Computed values

Calculations on SrCaTi2O6 [R3] with HSE06+BSE yield an E$_b$^exc of the direct-exciton ground state of 1.073 eV, a lowest bright exciton energy of 4.357 eV and a refractive index at 589 nm including excitonic effects of 2.198.

Calculations on SnPbHgO2Cl2 [Cm] with HSE06+BSE yield a refractive index at 589 nm including excitonic effects of 2.499.

With HSE12s, we obtain for tetragonal YZrTi$_2$P$_2$ [I4mm] (lattice fixed to that of ScZrTi$_2$P$_2$) a computed energy band gap of 0.00 eV.

Calculations on YZr2 [R-3m] with GGA-PBEsol (remark: doubtful) yield an intrinsic resistivity at 300 K of 89.0 μΩ·cm.